DFT results

r²SCAN+rVV10 predicts that AmCuBaSe$_3$ (space group Cmcm) has a magnetic moment at the Cu site of -0.08 μ_B and a magnetic moment at the Am site of 6.00 μ_B.
r2SCAN gives PtRhFe$_6$ (space group P4/mmm) a magnetic moment at the Rh site of 1.02 μ_B and a magnetic moment at the Pt site of 0.60 μ_B.
r2SCAN gives Ir$_2$NiCr (space group P4/mmm) a magnetic moment at the Cr site of 2.45 μ_B, a magnetic moment at the Ni site of -0.39 μ_B and a magnetic moment at the Ir site of -0.30 μ_B.
r2SCAN gives Ga$_2$Rh$_4$MnV (space group P4/mmm) a magnetic moment at the V site of 1.01 μ_B, a magnetic moment at the Mn site of 3.91 μ_B and a magnetic moment at the Rh site of 0.29 μ_B.
r²SCAN+rVV10 gives C$_{28}$H$_{40}$Cl$_4$N$_2$Nb (space group P1) a magnetic moment at the Nb site of 0.27 μ_B.
r2SCAN predicts that CeS$_2$ (space group Pnma) has a magnetic moment at the Ce site of 0.98 μ_B.
r2SCAN gives Al$_4$Co$_5$Cr (space group P4/mmm) a magnetic moment at the Cr site of 1.60 μ_B.
r2SCAN predicts that Al$_2$AmCmO$_6$ (space group Imm2) has a magnetic moment at the Am site of -5.47 μ_B and a site-projected magnetic moment of curium of 6.42 μ_B.
r2SCAN predicts that Cr3N2 (space group R-3c) has a magnetic moment at the N site of -0.08 μ_B.
r2SCAN gives AmAg$_3$Se$_3$ (space group R$\bar{3}$) a magnetic moment at the Ag site of -0.03 μ_B, a magnetic moment at the Am site of 6.15 μ_B and a magnetic moment at the Se site of -0.10 μ_B.
r2SCAN predicts that Co$_6$TiAs$_4$ (space group P$\bar{6}$m2) has a magnetic moment at the Ti site of 0.82 μ_B.
r2SCAN gives Fe$_9$W$_2$Zr (space group R$\bar{3}$m) a magnetic moment at the Zr site of -0.46 μ_B and a magnetic moment at the W site of -0.12 μ_B.
r2SCAN gives NiFe$_8$Nb$_3$ (space group R3m) a magnetic moment at the Ni site of 0.60 μ_B.
r²SCAN+rVV10 predicts that PuInPb$_2$Br$_8$ (space group P2/m) has a magnetic moment at the Pu site of 4.81 μ_B.
r²SCAN+rVV10 predicts that CeHICl (space group P63mc) has a magnetic moment at the Ce site of 0.94 μ_B.
r²SCAN+rVV10 gives C$_{14}$H$_{12}$CoN$_4$O$_5$ (space group C2/m) a magnetic moment at the Co site of 2.53 μ_B.
r²SCAN+U gives VRaOF$_4$ (space group Fdd2) a magnetic moment at the V site of 0.73 μ_B and a magnetic moment at the O site of -0.11 μ_B.
r²SCAN+rVV10 predicts that UAc$_3$Rb$_3$Te$_8$ (space group R$\bar{3}$m) has a magnetic moment at the U site of 2.16 μ_B.
r2SCAN gives Pd$_4$CoSc$_5$ (space group P4/mmm) a magnetic moment at the Co site of 1.40 μ_B.
r2SCAN gives GdNiP (space group P63/mmc) a magnetic moment at the Ni site of -0.10 μ_B and a magnetic moment at the P site of -0.05 μ_B.
r2SCAN gives Ca$_3$Sr$_2$Ba$_3$ (space group Pmmn) a magnetic moment at the Sr site of -0.04 μ_B.
r2SCAN predicts that La2NbRh3As4 (space group P-4m2) has a magnetic moment at the Nb site of 0.55 μ_B.
r²SCAN+U gives RbCrV2O7 (space group P2/c) a magnetic moment at the Cr site of 2.38 μ_B and a magnetic moment at the V site of 0.07 μ_B.
r2SCAN gives Ga$_2$Rh$_4$NiMn (space group P4/mmm) a magnetic moment at the Mn site of 3.87 μ_B, a magnetic moment at the Ni site of 1.18 μ_B and a magnetic moment at the Rh site of 0.52 μ_B.
r2SCAN gives MgFeCo (space group Imma) a magnetic moment at the Mg site of -0.13 μ_B, a magnetic moment at the Fe site of 2.82 μ_B and a magnetic moment at the Co site of 1.83 μ_B.
r²SCAN+U predicts that PuRb$_5$O$_6$ (space group C2/m) has a magnetic moment at the Pu site of 1.31 μ_B.
r²SCAN+U+rVV10 gives TiSrTlBr$_6$ (space group Cc) a magnetic moment at the Ti site of 0.88 μ_B.
r2SCAN gives PdFe$_3$Ti$_4$ (space group P4/mmm) a magnetic moment at the Ti site of -0.70 μ_B and a magnetic moment at the Pd site of 0.09 μ_B.
r2SCAN predicts that SnY$_2$La (space group P4/mmm) has a magnetic moment at the La site of 0.27 μ_B, a magnetic moment at the Y site of 0.35 μ_B and a magnetic moment at the Sn site of -0.03 μ_B.
r2SCAN gives Sr2NiRh4Sb3 (space group P-4m2) a magnetic moment at the Ni site of 0.82 μ_B.
r²SCAN+U predicts that CuBaO$_2$ (space group P3$_1$21) has a magnetic moment at the Cu site of 0.60 μ_B and a magnetic moment at the O site of 0.17 μ_B.
r²SCAN+rVV10 predicts that BaSc2Bi2 (space group I4/mmm) has a magnetic moment at the Ba site of 0.06 μ_B, a magnetic moment at the Sc site of 0.55 μ_B and a magnetic moment at the Bi site of -0.05 μ_B.